DFT results

Formula  Space group  Case  Functional  Remark  Result
BiCd3NAs2  P-6m2, No. 187  pressure: 3 GPa  rSCAN  -  DOS within ~0.2 eV of EF 0.160 states/eV per atom
MoPtS4  P-6m2  on the lattice of MoPtSe4  LDA (VWN)  -  DOS within ~0.2 eV of EF 0.493 states/eV per atom
Ru2WTi  P4/mmm, No. 123  under biaxial strain of +1.5% in the (001) plane  DFT (PBEsol)  -  DOS within ~0.2 eV of EF 0.752 states/eV per atom; mean carrier speed at the Fermi energy 4.076 10⁵ m/s; elastic strain energy 7.345 meV per atom; average in-plane stress (σxx + σyy)/2 (tensile > 0) 6.060 GPa
CuNiCo  P3m1, No. 156  under biaxial strain of +1.5% in the (10-10) plane  DFT-LDA  -  DOS within ~0.2 eV of EF 1.062 states/eV per atom; mean carrier speed at the Fermi energy 2.959 10⁵ m/s; degree of spin polarisation around EF -64.07 %; maximum local spin moment 1.461 μB; elastic strain energy 5.539 meV per atom; average in-plane stress (σxx + σyy)/2 (tensile > 0) 5.580 GPa
Zn2AuPtGe2  R3m, No. 160  -  DFT-LDA  -  DOS within ~0.2 eV of EF 0.341 states/eV per atom
TaTi  Cmmm, No. 65  -  WC  -  DOS within ~0.2 eV of EF 1.712 states/eV per atom; mean carrier speed at the Fermi energy 3.680 10⁵ m/s
MoNaO2  R-3m, No. 166  -  r2SCAN meta-GGA  -  DOS within ~0.2 eV of EF 0.263 states/eV per atom; mean carrier speed at the Fermi energy 6.435 10⁵ m/s
TiWO4  Cmmm, No. 65  -  r2SCAN meta-GGA  -  DOS within ~0.2 eV of EF 0.631 states/eV per atom
FeMnO3  R3c, No. 161  -  TPSS  not the ground state; doubtful  DOS within ~0.2 eV of EF 0.533 states/eV per atom; degree of spin polarisation around EF -23.16 %
HfZrCrN3  I4mm, No. 107  with the lattice vectors of CrTiHfN3  BLYP  -  DOS within ~0.2 eV of EF 0.353 states/eV per atom; degree of spin polarisation around EF 5.23 %; maximum local spin moment 2.457 μB
rock-salt MoN  -  -  r²SCAN+D3(BJ)  -  DOS within ~0.2 eV of EF 0.827 states/eV per atom; mean carrier speed at the Fermi energy 6.158 10⁵ m/s; relative energy E_rel (reference: P63/mmc structure) 419.1 meV per atom
FeSe  -  atomically thin sheet, uniaxial ε = +2% along the shortest lattice translation  PW91  doubtful  DOS within ~0.2 eV of EF 0.697 states/eV per atom
PdZrSi2  Pmc2_1, No. 26  -  DFT (PBE)  -  DOS within ~0.2 eV of EF 0.523 states/eV per atom
HfWTi2Si4  Pm  +1.6% uniaxial strain along [100]  DFT (PBE)  -  DOS within ~0.2 eV of EF 0.521 states/eV per atom
Ta3Zr2C2N3  I4mm, No. 107  -  DFT (PBE)  -  DOS within ~0.2 eV of EF 0.338 states/eV per atom
ZrTaC2  P4/mmm  +6.75% shear strain between [001] and [110]  r2SCAN meta-GGA  -  DOS within ~0.2 eV of EF 0.267 states/eV per atom; mean carrier speed at the Fermi energy 7.879 10⁵ m/s; elastic strain energy 31.54 meV per atom; τ_shear 12.76 GPa